Calculated properties

Formula & Space group & System & Method & Remark & Result \\
\hline
Si(100)-(2×1), with one Cl on each dimer atom & - & one impact of a neutral 25 eV Xe atom, incident along the normal, on a line that passes 1.91 Å from Si 1.2 Å below the top and 0.14 Å from Si 2.5 Å below the top, slab at 0 K, depths below the host's highest atom, negative above it & r²SCAN molecular dynamics & one trajectory, not a mean & gain in potential energy (at 576.7 fs) 14.04 eV \\
reaction Ru(CH2CHCHCH2)(PhEt)* → Ru(CH2CHCHCH2)* + PhEt* on Ru(10-15) precovered with 5.9 O per nm² & - & 1.69 nm² cell, PhEt: ethylbenzene & r²SCAN+rVV10//rev-vdW-DF2 & the same calculation in rev-vdW-DF2 missed its lab check on clean surfaces' barriers; the layer rearranges into a higher form than its reference, and a lower one may exist; the search may have missed a lower arrangement of the layer; a lower path, on which other bonds change too, may exist; the clean surface's value is doubtful; only an estimate, as no saddle converged & energy of the transition state less that on the clean surface, both relative to the gas 2.22 eV \\
amorphous In-Zn-O with In:Zn = 1:5 & - & In atom (bonded to 5 O; 3.81 Å from the defect) at an O vacancy with one H 2.2 Å away (charge -1; as H on metal; the missing O was bonded to 4 Zn; the metals nearest to the vacant site are Zn at 1.6 Å, Zn at 1.6 Å, Zn at 1.9 Å, Zn at 2.3 Å and Zn at 3.4 Å) & HSE06 on r²SCAN geometries & such values missed their lab check, which had only other elements; a learned potential made the glass; it may ionize in a larger cell; metals trap two of the electrons, and in HSE06 such forms are almost never as stable as charge +1 & quadrupole coupling C_Q of ¹¹⁵In 263 MHz \\
freestanding 1T-HfSe$_2$ monolayer with one In adatom & - & - & dielectric-dependent range-separated hybrid r²SCAN & a shallow level, mostly set by the cell's size; depends on the cell's size; such values missed their lab check & transition level above valence band (+1/0) 1.48 eV; transition level below conduction band (+1/0) 0.58 eV; transition level relative to the vacuum level (+1/0) -5.02 eV \\
an O vacancy with added N near the interface of Al2O3 on Al0.25Ga0.75N(0001) & - & 0.8 Å into the amorphous Al2O3 from interface 1, the Ga face, (0001), of Al0.25Ga0.75N against Al2O3 & HISS & one site in one model; not checked against measurements & binding energy (positive if bound) relative to a free N atom (charge +1 before and after) 3.98 eV; binding energy (positive if bound) relative to a free N atom (charge 0 before and after) 5.22 eV; binding energy (positive if bound) relative to a free N atom (Fermi level at the CBM of Al0.25Ga0.75N) 6.82 eV \\
dissociation of adsorbed CH$_3$CH$_2$CH$_2$ into adsorbed CH$_3$CHCH$_2$ and H on the Co/Si-terminated CoSi$_2$(110) surface & - & - & harmonic transition-state theory on optB88-vdW//rev-vdW-DF2 & the same calculation in rev-vdW-DF2 missed its lab check on barriers & log10 of the forward rate constant in s⁻¹ (200 °C) 5.1; log10 of the forward rate constant in s⁻¹ (300 °C) 6.5; log10 of the forward rate constant in s⁻¹ (400 °C) 7.5; log10 of the backward rate constant in s⁻¹ (300 °C, per site at unit coverages) 5.3 \\
CH$_3$CH$_2$OH* → CH$_3$CH$_2$O* + H* on Ir(111) precovered with 2.9 PF$_3$/nm² & - & slab area 1.03 × 10⁻¹⁴ cm² per cell & harmonic transition-state theory on rev-vdW-DF2 & this method missed its lab check on clean surfaces' barriers & log10 of the forward rate constant in s⁻¹ (200 °C) 7.1; log10 of the forward rate constant in s⁻¹ (300 °C) 8.0; log10 of the forward rate constant in s⁻¹ (400 °C) 8.7; log10 of the backward rate constant in s⁻¹ (300 °C, per site at unit coverages) 9.3 \\
bare Al(111) & - & Si atom (bonded to 2 H and 2 I, and to Al of the surface) of intact adsorbed SiH2I2, coverage 0.91 per nm² & RPBE ΔSCF on r²SCAN+rVV10 geometries & not checked against measurements & core-level Si 2p3/2 binding-energy shift (relative to Si bonded to 2 H and 2 I in gaseous SiH2I2, after adding the adsorbate-free surface's work function) -3.89 eV \\
Ho:HfO$_2$ in the antipolar Pbca phase, 12.5 cation% Ho, with compensating V_O on 3.12% of O sites & - & stress-free, Hf$_{28}$Ho$_4$O$_{62}$ SQS supercell, one configuration & LDA & not checked against measurements & shortest edge of the pseudocubic cell 4.997 Å; middle edge of the pseudocubic cell 5.060 Å; longest edge of the pseudocubic cell 5.195 Å \\
clean (10-10) facet of AlN & - & ordered monolayer of the sulfonic acid C6H6O3S (R-SO3H → RSO3* + H*, R = phenyl, H* on a surface anion), 3.24 molecules/nm², 1 per cell & optB88-vdW on rev-vdW-DF2 geometries & this kind of calculation missed its lab check; such changes were mostly too negative & change in work function on coating (the step in the vacuum level, with no band bending) -1.57 eV \\
monoclinic (P21/c) HfO2 with Mg on 6.25% of the cation sites and Ta on 12.5% of the cation sites & - & stress-free, one quasi-random Hf26Ta4Mg2O64 cell & r2SCAN & not checked against measurements & energy relative to the polar Pca21 phase -73.1 meV per formula unit \\
h-boron nitride & P6$_3$/mmc & Mg$_{\mathrm{B}}$, net spin moment: 2 μB for charge +1, 1 μB for charge 0 & HISS & it has rearranged away from the named sites; such values missed their lab check & relaxation energy (charge +1, from the geometry of charge 0) 0.63 eV; Huang Rhys factor (charge +1, from the geometry of charge 0) 12; effective phonon energy (charge +1, along the +1/0 configuration coordinate) 47 meV; relaxation energy (charge 0, from the geometry of charge +1) 0.73 eV; Huang Rhys factor (charge 0, from the geometry of charge +1) 12; effective phonon energy (charge 0, along the +1/0 configuration coordinate) 55 meV \\
H interstitial near the amorphous Al$_2$O$_3$/amorphous SiO$_2$ interface & - & distance to interface 1 = 0.7 Å, in a-SiO$_2$, CN(O) = 1 at q = +1, CN(Al) = 2 at q = -1, E$_F$ - E$_{VBM}$(a-Al$_2$O$_3$) = 0, μ referenced to H$_2$ molecules & HSE06 & one site in one model; not checked against measurements & formation energy (charge +1) -3.00 eV; formation energy (charge 0) 2.32 eV \\
amorphous-phase Hf$_2$Si$_2$O$_5$N$_2$ & - & reaction Hf-N + H2 → Hf-H + H-N of one molecule with one Hf-N bond, scissile bond 2.01 Å, one site picked for a low-lying TS, Hf reaction center bound to 3 O and 2 N, departing N bound to 4 Hf at 96°, 103° and 151° from the scissile bond & rev-vdW-DF2 on r²SCAN+rVV10 geometries & the same calculation in r2SCAN+rVV10 missed its lab check on reaction energies; a learned potential made the glass; other bonds change too; the search is unsure in glasses with a metal; the attacked bond doesn't fully break & reaction energy (from the free gas and the empty glass, negative if favourable) -0.12 eV \\
aqueous cleavage of the Si-B bond of SiH2(OH)-BH3⁻ (a cluster model of boron-doped silicon) by OH⁻ with N(CH3)4⁺ & - & adduct-free direct pathway, 1 M etchant as a preformed complex, 3 added explicit waters & r²SCAN-D4/SMD//B3LYP-D4 & this method missed its lab check; the change with temperature is unreliable & log10 of the Eyring rate per bond in s⁻¹ (80 °C, 1 mol/L of preassociated etchant) -6.6 \\
a-In–Ga–Zn–O with cation ratio In:Ga:Zn = 2:1:3 & - & H atom (neighbours Ga at 1.57 Å (which has 3 O), Zn at 1.99 Å (4 O); nearest O at 2.41 and 2.82 Å) at an O vacancy holding one H (charge +1; as H on metal; the missing O was bonded to 1 Ga and 2 Zn; nearest metals Ga at 1.8 Å, Zn at 1.9 Å, Zn at 2.1 Å, Zn at 2.9 Å and Ga at 3.3 Å) & HSE06 on r²SCAN geometries & such values missed their lab check, which had only other elements; a learned potential made the glass & quadrupole coupling C_Q of ²H 0.088 MHz; field-gradient asymmetry η 0.10 \\
a CuInP2S6-type monolayer of CuLaP2S6 & - & in a form with the mobile ion in the middle plane, moved towards the other metal, on the polar form's lattice & PBEsol & not checked against measurements & energy relative to the polar form 248.62 meV per 10-atom cell \\
monoclinic HfO2(010) between Mo(110) electrodes & - & interstitial O (1.5 Å outside the electrode's outer plane; nearest its centre are O at 0.0 Å, Hf at 2.1 Å and Mo at 2.2 Å) in a stack & PBEsol on r²SCAN geometries & atoms' shifts narrowly missed their lab check; one small model of the interface & initial-state Mo 3d binding-energy shift caused by the defect (one atom 3.9 Å from the defect's centre, the lower in value of 2 sorts there) -0.04 eV; initial-state Mo 3d binding-energy shift caused by the defect (one atom 3.9 Å from the defect's centre, the higher in value of 2 sorts there) 0.02 eV \\
amorphous In-Ga-O with In:Ga = 1:5 & - & Ga atom (bonded to 4 O and 1 H; to 4 O without the defect; 1.77 Å from the defect) at an O vacancy with two H 4.2 and 7.2 Å away (charge +2; as one H on metal and a hydroxyl; the missing O was bonded to 3 Ga; the metals nearest to the vacant site are Ga at 1.9 Å, Ga at 2.2 Å, Ga at 2.3 Å, Ga at 3.0 Å and Ga at 3.0 Å) & r2SCAN & not checked against measurements; a learned potential made the glass; without the cell's charged background, about 0.2 eV higher per unit of positive charge; with the core hole its sign may differ & initial-state Ga 1s binding-energy shift (relative to its element's mean in the defect-free film) 0.64 eV; initial-state Ga 1s binding-energy shift (relative to the same atom without the defect) 0.14 eV \\
adsorbate-free cubic-phase TaN(100) with structural distortion & - & surface N atom (bonded to 5 Ta, and to Si of the adsorbate; 0.6 Å below the adsorbate-free surface's top heavy atom) beside intact adsorbed SiH3(NiPr2), surface coverage 0.65 nm⁻² & r²SCAN on r²SCAN+rVV10 geometries & the thin slab distorts; the surface is metastable, as it has a lower form; at best metastable, as a reacted form is lower & Bader charge of N (ground state) -2.00 e; Bader charge of N (with the core hole, counting its charge) -1.60 e \\
aqueous-phase oxidation of SiH(GeH$_3$)$_2$-GeH$_3$ at its Si-Ge bond by a peracetic acid/HF mixture (SiGe cluster model) & - & 3 extra waters included explicitly, relative to the preassociated etchant at 1 M, single-step oxidation path & r²SCAN-D4/SMD//B3LYP-D4 & this method missed its lab check; the change with temperature is unreliable; ωB97M-V's barriers for Ge and SiGe are far above those from measured etch rates & log10 of the Eyring rate per bond in s⁻¹ (80 °C, 1 mol/L of preassociated etchant) -0.3 \\
an extra O atom in amorphous VN & - & begun with parallel moments, in one cell, at the most stable site, with nearby atoms V 1.94, V 1.99, V 2.07, V 2.29 Å away, without zero-point energy & r²SCAN on rescaled PBEsol geometries & not checked against measurements; this functional tends to overestimate metals' moments; the magnetic state may change with the impurity at a site; the glass itself settled at a site, which makes this unsure; a most stable site has a host atom moved to another place, and a lower one may have been missed; a learned potential made the glass & solution energy at the most stable site (per atom, from triplet O2 gas) -3.78 eV \\
a-InGaZnO$_4$ (6.9 OH/nm²) & - & reaction O-H* + ZrCl4 → O-ZrCl3* + HCl (first ligand exchange), simulation box cross-sectional area: 1.16 nm2 & rev-vdW-DF2//r²SCAN+rVV10 & not checked against measurements; one patch of a glass that a learned potential made & reaction energy (from the separated reactants to the separated products, at the best site found) -1.19 eV \\
a shorted capacitor of wurtzite Al0.67Sc0.33N (0001) between Pt(111) electrodes & - & 8 cation planes thick, ordered alloy with zigzag chains of the rarer cation, fcc Pt strained to fit the film, abrupt single-domain model, with Hf in place of all the outermost cations at its top interface & spin-polarized r²SCAN+rVV10 on geometries relaxed without spin & not checked against measurements & energy difference between the polarities (polarized up minus down) -0.77 J/m² \\
fluorinated m-ZrO$_2$(-111) with 18.0 F/nm² & - & reaction ZrBr4* → Zr vacancy + ZrBr4(g) at a top Zr atom (originally bonded to 6 F; already out on the surface, 6.4 Å from its lattice site), reconstructed surface, 1.33 nm² cell & ωB97M-V//r²SCAN+rVV10 & not checked against measurements; a state may be metastable; the surface has many rebuilt forms, and lower ones may exist; the surface is metastable, as it has a lower form & desorption energy of the etch product 2.31 eV \\
C_O near the a-HfO$_2$/a-In$_3$GaZn$_2$O$_8$ interface & - & in the amorphous In$_3$GaZn$_2$O$_8$, 6.4 Å away from interface 2 & TASK & one site in one model; one charge is only metastable; the glass itself may hold the carrier; includes a wider rearrangement of the stack; the same calculation in HSE06 missed its lab check & transition level above valence band of amorphous In3GaZn2O8 (+5/+4) -0.39 eV \\
NH$_2$/NH-terminated β-Si$_3$N$_4$(0001) (6.0 NH$_2$ nm⁻², 6.0 NH nm⁻²) & - & band of the symmetric C-H stretch of CH2 bonded to C and N (mixed with the C-H stretch of CH3 bonded to N; one mode per cell) at the reacting site after the step N-Hf(NH2)(NEtMe)2* + NH3 → N-Hf(NH2)2(NEtMe)* + HNEtMe (earlier: Hf(NEtMe)4 binds at N-H and loses NEtMe as HNEtMe, then NH3 replaces the grafted group's NEtMe with NH2, releasing HNEtMe), computational cell 1.5 nm² in area & r²SCAN+rVV10 & the product may have lower forms & mean length of the stretching bonds 1.106 Å; Cartesian force constant between the bond's two atoms (along the bond) 25.9 eV/Å²; share of the named motion in the band 75 % \\
Si at the coincidence interface of Ru(0001) with TiN(001) & - & one solute atom per 1.01 nm², matched at 16:11 surface cells, rotated by 4.3°, TiN strained by 3.1% and -0.2% & PBEsol & not checked against measurements; an idealized interface, with no sites tried inside the TiN & segregation energy from a substitutional site in bulk Ru (negative if bound) (most stable site) -1.26 eV \\
third TS in the aqueous hydrolytic cleavage of the Si-N bond of SiF$_3$-N(CH$_3$)$_2$ (a cluster model of SiCN) with H$_3$PO$_4$ as helper & - & 3 further explicit waters, etchant at 1 mol/L, associative path; at this point: Si-O breaks and 2 H transfers & ωB97M-V/SMD//B3LYP-D4 & - & Si-N Wiberg bond order (bond to the leaving group) 0.50; intrinsic atomic orbital charge on the central Si 1.98 e; intrinsic atomic orbital charge on the leaving N -0.50 e \\
Ge(111) covered by 1 ML H (one per top Ge atom) & - & etch step (*Ge)GeI3 + I(g) → *Ge• + GeI4(g) (I• breaking the last Ge-Ge back bond), periodic surface cell, 1.25 nm² in area & rev-vdW-DF2//r²SCAN+rVV10 & r2SCAN+rVV10 missed its lab check on barriers; a barrierless path may exist; other bonds change too; semilocal DFT tends to lower or remove radicals' barriers; without the halogen atom's spin-orbit coupling & transition-state energy (relative to the separated reactants) -0.01 eV \\
gas-phase dissociation Ni(OH)(dmap) → Ni(dmap) + OH & - & dmap: 1-dimethylamino-2-propoxo & r²SCAN-D4//ωB97X-D3(BJ) & not checked against measurements & bond dissociation energy at 0 K 4.34 eV \\
Ga substituting for Si near the Si$_3$N$_4$/Al$_{0.25}$Ga$_{0.75}$N interfaces on both polar faces & - & Al$_{0.25}$Ga$_{0.75}$N(0001) metal face/a-Si$_3$N$_4$ interface 1, 4.0 Å into the Si$_3$N$_4$, at a site bonded to 4 N & TASK & one site in one model; one charge is only metastable; the glass itself may hold the carrier; the same calculation in HSE06 missed its lab check & transition level above valence band of Al0.25Ga0.75N (0/-1) 0.55 eV \\